DFT results

Within r²SCAN+SOC, Li2AuGa in F-43m is found to have a density of states N(E) averaged over approximately EF ± 0.2 eV of 0.282 states/eV per atom and a ⟨vF⟩ of 10.56 10⁵ m/s.
TiTaNbMo3 in Cmm2, orthorhombic was studied in HSE06, where its computed band-gap energy equals 0.0 eV.
Within r2SCAN, Cs2ScO6Cl in Fm-3m is found to have a V/N of 13 A^3/atom.
Within HSE06, chalcopyrite AGS in I-42d, tetragonal (-0.75% uniaxial strain along [001]) is found to have a softest optical mode frequency at q = 0 (negative if unstable) of 40.09 1/cm.